[r2SCAN] LaY2ScS4 [#10]: La 5d orbital occupancy per atom = 2.3, La 4f orbital occupancy per atom = 0.2, La 4f-band center vs. E_F (occupied states) = -2.64 eV, Y 4d orbital occupancy per atom = 2.1, Sc 3d orbital occupancy per atom = 1.9, Sc 3d-band center vs. E_F (occupied states) = -2.96 eV
[r2SCAN] Ta2VPt [P42/mmc]: Ta 5d orbital occupancy per atom = 4.1, Ta 5d-band center vs. E_F (occupied states) = -2.65 eV, V 3d orbital occupancy per atom = 3.8, V 3d-band center vs. E_F (occupied states) = -1.52 eV, Pt 5d orbital occupancy per atom = 8.7, Pt 5d-band center vs. E_F (occupied states) = -4.57 eV
[r2SCAN] Mg4In5Ga [#123]: Ga 4p orbital occupancy per atom = 1.7, Ga 4p-band center vs. E_F (occupied states) = -4.02 eV
[r2SCAN+U] BaTm2CoO5 [#62]: Ba 5p orbital occupancy per atom = 5.8, occupied Ba 5p band center relative to the valence band maximum = -11.54 eV, Tm 5d orbital occupancy per atom = 1.3, occupied Tm 5d band center relative to the valence band maximum = -3.26 eV, Co 3d orbital occupancy per atom = 7.2, occupied Co 3d band center relative to the valence band maximum = -2.93 eV
[r2SCAN] SbO(AsO4) [#19]: Sb 5s orbital occupancy per atom = 0.7, occupied Sb 5s band center relative to the valence band maximum = -8.63 eV, Sb 5p orbital occupancy per atom = 1.1, occupied Sb 5p band center relative to the valence band maximum = -5.21 eV, As 4s orbital occupancy per atom = 0.5, occupied As 4s band center relative to the valence band maximum = -9.15 eV
[r2SCAN+rVV10] Zr4AsTe5 [#12]: Zr 4d orbital occupancy per atom = 3.0, Zr 4d-band center vs. E_F (occupied states) = -2.85 eV, As 4s orbital occupancy per atom = 1.5, As 4s-band center vs. E_F (occupied states) = -12.06 eV, As 4p orbital occupancy per atom = 3.8, As 4p-band center vs. E_F (occupied states) = -4.21 eV
[r2SCAN+rVV10] Fr3RbTe2 [#115]: Rb 4p orbital occupancy per atom = 6.0, occupied Rb 4p band center relative to the valence band maximum = -11.44 eV, Te 5s orbital occupancy per atom = 1.9, occupied Te 5s band center relative to the valence band maximum = -9.07 eV, Te 5p orbital occupancy per atom = 5.3, occupied Te 5p band center relative to the valence band maximum = -0.43 eV
[r2SCAN+rVV10] Cs3HoEr2S6 [#12]: Cs 5p orbital occupancy per atom = 5.9, occupied Cs 5p band center relative to the valence band maximum = -8.07 eV, Ho 5d orbital occupancy per atom = 1.8, Er 5d orbital occupancy per atom = 1.8, S 3p orbital occupancy per atom = 4.9, occupied S 3p band center relative to the valence band maximum = -1.45 eV